Simulation summary

Q: What does rev-vdW-DF2//r2SCAN+rVV10 give for the reaction H2S(g) → SH* + H* (dissociative adsorption) at the two atoms of one dimer (bare Ge and bare Ge) on otherwise H-covered Ge(001)-2×1 (2.56 nm² cell) (remark: r2SCAN+rVV10 missed its lab check on barriers)?
A: The barrier height referenced to the adsorbed state is 0.28 eV, the E_TS relative to separated reactants is -0.31 eV and the reverse barrier height E_b,rev is 1.18 eV.

Q: What does RPBE ΔSCF on r2SCAN+rVV10 geometries give for a Ta atom (bonded to 5 Cl, and to Co and 3 Si of the surface) of intact adsorbed TaCl5 on adsorbate-free (111) surface of CoSi₂ with Si/Co/Si as its top three atomic layers (0.91 nm⁻² coverage) (remark: its lab check passed, but had no case like this; its calibration, in a metal, may not carry over; at best metastable, as a reacted form is lower; less sure for a transition metal in a compound)?
A: The tantalum 4f7/2 electron binding energy below the Fermi level after calibration against a single experimental peak is 24.49 eV.

Q: What does DFT-HSE06 give for an oxygen–silicon divacancy in sinoite (disilicon dinitride oxide) (charge -3, spin 1/2, about C1 symmetry, nucleus: N with 3 Si at 1.72 to 1.76 Å, 1.76 Å from the atom with the most spin)?
A: The nitrogen-14 hyperfine interaction tensor eigenvalue closest to zero is 26.0 MHz, the nitrogen-14 hyperfine interaction tensor eigenvalue with the middle absolute value is 26.4 MHz, the largest-magnitude principal value of the ¹⁴N hyperfine tensor is 39.6 MHz and the part of the ¹⁴N hyperfine constant a_iso due to core-electron spin polarization is -3.86 MHz.

Task: estimate the LAK ΔSCF on r2SCAN geometries result for a Ga atom (neighbours O at 1.88, 1.92, 1.94, 1.95 and 1.96 Å; nearest metal Zn at 2.80 Å) in low-density a-InGaZnO₄ (ρ = 5.24 g/cm³) (pristine, quenched model 2) (remark: not checked against measurements; a learned potential made the glass).
Answer: ΔE_B(Ga 2p) with respect to the pristine-film Ga average -0.53 eV

Q: What does HISS give for interstitial F in amorphous Ga-Zn oxide (Ga:Zn = 2:1) (at a site where it rests at charge -1 as a fluoride ion, with F bonded to Ga at 1.98 Å, Ga at 2.04 Å, Fermi level at the conduction band minimum, against ½F2) (remark: a learned potential made the glass; not checked against measurements; one site in one model)?
A: The formation energy of the defect in the -1 charge state is -3.86 eV.

Q: What does rev-vdW-DF2 give for I in place of one Cu atom 3.7 Å below the Cu(110) surface?
A: The perpendicular height of iodine measured from the outermost atoms of the clean surface is -3.53 Å, the I displacement from the ideal lattice site is 0.21 Å, the nearest I–Cu separation is 2.64 Å, the QTAIM charge of I is -0.10 e and the maximum atomic displacement d_max in the host is 0.41 Å.

Task: estimate the DFT (LDA) result for polar orthorhombic HfO₂ (space group 29) with cation-site Al at 6.25% and compensating O vacancies on 1.56% of the O sublattice (in-plane lattice fixed to the polar phase's (001) plane at 0% biaxial strain, most stable orientation of this phase, one Hf₃₀Al₂O₆₃ special quasirandom structure) (remark: not checked against measurements).
Answer: calculated electronic band gap (counting any defect levels) 3.76 eV

Q: What does DFT-r2SCAN give for the (334)[1-10] symmetric tilt grain boundary in C11b WSi2?
A: The largest interstitial site radius, taken to the nearest atomic centre rather than the atom's surface is 2.28 Å.

Q: What does CCSD(T)//ωB97X-D3(BJ) give for the ionizing electron–molecule collision e + Rh(NH₃) → NH₃ + Rh⁺ + 2e in the gas phase (remark: not checked against measurements; spin-contaminated; an atom's spin-orbit lowering may be too small)?
A: The 0 K thermochemical limit for the reaction is 8.27 eV.

Q: What does PBE0-D3(BJ)//ωB97X-D3(BJ) give for the gas-phase ion-pair formation e⁻ + O2CH → CO2⁺ + H⁻ + e⁻ (parent molecule: the neutral radical of the formato ligand) (remark: not checked against measurements)?
A: The 0 K thermochemical limit for the reaction is 12.60 eV.

Q: What does DFT-PBEsol give for Cl at the Σ3 (112)[1-10] symmetric tilt grain boundary (coherent twin) in bcc Mo (1.37 solute atoms per nm²) (remark: the same calculation in r2SCAN missed its lab check)?
A: The lowest segregation energy E_seg,min with respect to the most stable solute site in bulk Mo (negative if bound) is -0.50 eV.

Q: What does optB88-vdW//rev-vdW-DF2 give for the surface step CH₂CH(ads) → C₂H₂(ads) + H(ads) on CsCl-structured RuSi(110) with mixed Ru/Si termination (remark: not checked against measurements)?
A: The reaction energy for separately adsorbed reactants and products is 0.50 eV.

Task: estimate the DFT (LDA) result for polar orthorhombic ZrO₂ (space group 29) with cation-site Ca at 3.12% and compensating O vacancies on 1.56% of the O sublattice (biaxially strained (-1%) (111) film, single Zr₃₁CaO₆₃ SQS, coherent polarization reversal by exchange of the polar and nonpolar spacer layers) (remark: the same calculation in r2SCAN+rVV10 missed its lab check; real films switch at far lower fields).
Answer: E_c,int from the path's maximum slope, forward direction 10.1 MV/cm and E_c,int from the path's maximum slope, backward direction 7.2 MV/cm

Q: What does DFT-r2SCAN give for an O atom (bonded to 2 Si at 1.66 to 1.67 Å and 1 Ru at 2.44 Å; 2.5 Å into the amorphous SiO2 from the electrode's outer plane) in a stack of amorphous SiO2 between Ru(0001) electrodes with 1.1 more O per nm² (remark: one small model of the interface)?
A: The O Bader charge (ground state) is -1.66 e and the change in the atom's electron count on creating its core hole, for bands within about 1 eV of the Fermi level is 0.00.

Task: estimate the DFT-r2SCAN result for an In atom (bonded to 4 O and 1 H; to 5 O without the defect; 2.04 Å from the defect) at an O vacancy holding one H (charge +1; as H on metal; the missing O was bonded to 2 In and 1 Zn; nearest metals In at 1.9 Å, In at 2.2 Å, Zn at 3.0 Å, Ga at 3.2 Å and In at 3.7 Å) in amorphous 3:1:1 indium-gallium-zinc oxide (remark: not checked against measurements; a learned potential made the glass; includes a lasting rearrangement of the glass; without the cell's charged background, about 0.2 eV higher per unit of positive charge; with the core hole its sign may differ).
Answer: initial-state In 1s core-level binding energy shift relative to the In average in the defect-free film 0.25 eV and change in the atom's initial-state In 1s binding energy on introducing the defect 0.47 eV

Q: What does DFT (LDA) give for the anatase polymorph of TiO₂ with 1 O-site vacancy and substitution of 1 Ti by Ca per 8 formula units (lowest-energy ordering found, mechanically free, monoclinic Cm, ideal anatase axes chosen so that a ≤ b) (remark: not checked against measurements; the anatase cell is probably only metastable; the cell is polar, so this may be a frozen ferroelectric's response; includes local shifts around the defects)?
A: The ionic polarisation using formal charges is 3.8 μC/cm2.

Task: estimate the r2SCAN-D4/SMD//B3LYP-D4 result for the wet-etch step in which aqueous OH⁻ breaks the SiH-Si dimer backbond of the H-capped Si9 cage cut from Si(100) (associative attack at 1 molar etchant, with 3 more water molecules included explicitly) (remark: this method missed its lab check).
Answer: Δ‡G at 25 °C (greatest increase from the reactants or any preceding local minimum) 50.5 kJ mol⁻¹ and log10 k (Eyring, per bond, k in s⁻¹, 25 °C, 1 M etchant) 3.9

Q: What does DFT-r2SCAN give for O on As's site with added H near the interface of Al2O3 on As-terminated In0.5Ga0.5As(001) (4.4 Å below the upper Al₂O₃/As-terminated In₀.₅Ga₀.₅As(001) interface (interface 1), in the In₀.₅Ga₀.₅As) (remark: one site in one model; one charge is only metastable; the same calculation in HSE06 missed its lab check)?
A: The +1/0 trap level above the In₀.₅Ga₀.₅As valence band edge is -0.11 eV.

Task: estimate the r2SCAN+rVV10 result for the reaction Si3H8(g) + H* → SiH3* + Si2H6(g) (exchange with a surface group; the molecule's Si atom gives one of its own H atoms to the leaving group, and takes the surface's) at a surface Si atom on H/Si(001)-(2×1) with one subsurface C atom under the active site (periodic surface cell, 2.36 nm²) (remark: the saddle covers only part of the step).
Answer: transition-state interatomic distance of the Si–Si bond made in the reaction 3.93 Å, distance between Si and H at the transition state, the shorter of two bonds the reaction forms 2.01 Å, distance between Si and H at the transition state, the longer of two bonds the reaction forms 3.01 Å, R(Si-Si) in the transition-state geometry, bond broken 2.52 Å, TS bond length of the shorter of the two Si–H bonds that are cleaved 1.49 Å and transition-state interatomic distance of the Si–H bond broken in the reaction, larger of two values 1.51 Å

Task: estimate the scalar-relativistic LDA result for an isolated neutral I–Pt atom pair (lowest electronic state found, relative to the separated-atom limit) (remark: not checked against measurements).
Answer: two-body interaction energy at 0.9 Å separation 522.9 eV, two-body interaction energy at 1 Å separation 329.8 eV and two-body interaction energy at 1.1 Å separation 208.8 eV

Q: What does r2SCAN with semicore states give for an O atom (bonded to 1 In, 1 Ga and 1 Zn at 1.88 to 2.12 Å) in amorphous In-Ga-Zn oxide (In:Ga:Zn = 1:1:4) (defect-free, quenched sample 4) (remark: such values missed their lab check; a learned potential made the glass)?
A: The ¹⁷O QCC (C_Q) is -3.96 MHz.

Q: What does r2SCAN+rVV10 give for (B, Ta) co-doped anatase TiO₂ (1 B_Ti + 1 Ta_Ti in 8 f.u.) (most stable arrangement identified, P1 cell fully relaxed at 0 GPa) (remark: not checked against measurements)?
A: The average Ti–ligand bond length is 1.940 Å, the effective coordination number of Ti is 5.7, the average B–ligand bond length is 1.380 Å, the effective coordination number of B is 3, the average Ta–ligand bond length is 1.954 Å and the effective coordination number of Ta is 5.6.

Task: estimate the HSE06 ΔSCF on r2SCAN+rVV10 geometries result for an O atom (in C2H6HfO2; bonded to C and Hf; accepting an H bond from O; one of 2 alike) of the adsorbed product of the step O-H* + O-Hf(OMe)3* → (O)2Hf(OMe)2* + MeOH (earlier: Hf(OMe)4 monomer binds at O-H and loses OMe as MeOH) on a-SiO₂ (4.1 OH/nm²) (0.69 nm⁻² coverage) (remark: its lab check passed, but had no case like this; one small patch, and a learned potential made the glass; the surface is metastable, as it has a lower form; the product may have lower forms).
Answer: E_B(O 1s) (adsorbate-free surface E_vac = 0, calibrated to one experimental line) 537.47 eV and E_B(O 1s) − E_B(substrate O 1s) -0.70 eV

Task: estimate the r2SCAN+rVV10 result for EtOH adsorbed on bare NiSi(010), in the setting Pnma, whose b is the shortest axis (coverage 0.89 per nm², intact) (remark: the thin slab distorts; the surface is metastable, as it has a lower form).
Answer: slab deformation energy 0.06 eV, adsorbate strain energy (distortion/interaction analysis) 0.15 eV, adsorbate-surface interaction energy E_int at the adsorbed geometry -1.41 eV and non-local van der Waals contribution to the adsorption energy -0.28 eV

Q: What does r2SCAN+rVV10 give for one Xe atom in fluorosilicate glass (SiOF) with 7% F (modelled as Si36F8O68) (at one cell's bottleneck, centred 2.28 Å from the nearest atom of the undisturbed glass, closest contact Xe to O 3.02 Å, at the transition state) (remark: the glass is a bond-switching model)?
A: The guest harm. vib. freq. (highest, glass fixed) is 120 1/cm and the harmonic wavenumber ν̃ of the 2nd highest guest mode in a rigid glass matrix is 80 1/cm.

Task: estimate the DFT-PBEsol result for the band of the N-H stretch of hydrogen-bonded NH2 bonded to two Si (the lower in wavenumber of 2 such; one mode per cell) at the reacting site before the step N-MoF5* + N2H4 → N-MoF4(NHNH2)* + HF (earlier: MoF6 binds at N-H and loses F as HF; one surface proton had also moved) on β-Si₃N₄(0001) with 6.0 NH₂/nm² and 6.0 NH/nm² (supercell cross-section 1.5 nm²) (remark: not checked against measurements).
Answer: absolute IR intensity A per cell (E-field perpendicular to the surface) 5.7 km/mol

Q: What does r2SCAN + Boltzmann transport give for cubic Ga₂LiRu [Fm3̄m] (remark: this method missed its lab check)?
A: The electron mean free path at 295 K, ρλ/ρ_ph is 3.77 nm and the current-weighted electron mean free path at 295 K is 4.17 nm.

Q: What does transition-state theory on HSE06-D3(BJ)//r2SCAN+rVV10 (no better than guessing on published processes) give for the initial uptake of PH3 with no inhibitor on bare Si0.5Ge0.5(100), with buckled dimers (p(2×2)) versus amorphous SiO2 with 4.1 OH per nm² (p_precursor = 10 Pa) (remark: r2SCAN+rVV10 missed its lab check on sticking probabilities; first steps on ideal surfaces, not a film's selectivity; one patch of a glass that a learned potential made; the limits are for a further step that takes 1 s or no time; the slab has a lower form; this approach missed its lab check on selectivity; uptake on bare SiGe may be too low)?
A: The lower bound on the uptake rate ratio of bare SiGe to SiO₂ at 400 °C (in orders of magnitude) is 13.5, the lower bound on the uptake rate ratio of bare SiGe to SiO₂ at 500 °C (in orders of magnitude) is 10.1, the lower bound on the uptake rate ratio of bare SiGe to SiO₂ at 600 °C (in orders of magnitude) is 7.5, the upper limit of log10 uptake-rate selectivity for bare SiGe over SiO₂ at 400 °C is 21.0, the upper limit of log10 uptake-rate selectivity for bare SiGe over SiO₂ at 500 °C is 19.8 and the upper limit of log10 uptake-rate selectivity for bare SiGe over SiO₂ at 600 °C is 17.9.

Task: estimate the RPBE//rev-vdW-DF2 result for Ru(EtCp)2 adsorbed on Ru(0001) precovered with 7.5 O per nm² (cell cross-section 1.59 nm^2) (remark: the same calculation in rev-vdW-DF2 missed its lab check on clean surfaces).
Answer: adsorption energy E_ads (negative = bound) 0.76 eV and E_ads − E_ads(clean surface), positive if weaker 0.18 eV

Task: estimate the DFT-HSE06 result for a Si DB backed by three N atoms near the interface of Si₃N₄ with the polar faces of Al₀.₂₅Ga₀.₇₅N (1.0 Å deep in a-Si₃N₄ on N-face Al₀.₂₅Ga₀.₇₅N (0001̄), interface 2) (remark: one site in one model; this method missed its lab check).
Answer: (0/-1) charge transition level above the VBM of amorphous Si₃N₄ 2.91 eV and energy from the 0/-1 transition level up to the amorphous Si₃N₄ CBM 1.53 eV

Q: What does HISS give for the O-site F dopant in amorphous InGaZnO (In/Ga/Zn = 3/2/1) (fourfold-coordinated O site, originally 1.89 Å from Ga, 1.94 Å from Zn, 2.18 and 2.49 Å from two In, Fermi level at the bottom of the conduction band, ½F₂ and ½O₂ as references) (remark: a learned potential made the glass; not checked against measurements; one site in one model)?
A: The formation energy of the defect in the +1 charge state is -0.39 eV and the formation energy of the defect in the -1 charge state is 1.52 eV.

Q: What does optB88-vdW//r2SCAN+rVV10 give for the reaction Ru(acac)2(CO)2 → Ru(acac)(CO)2* + acac* (Ru(acac)2(CO)2 = bis(acetylacetonato)dicarbonylruthenium) on a-Ta₂O₅ (4.7 OH/nm²) (simulation cell cross-section 1.27 nm²) (remark: not checked against measurements; one patch of a glass that a learned potential made; the slab has a lower form)?
A: The reaction energy before product desorption, relative to the separated reactants, with the surface annealed is -0.55 eV.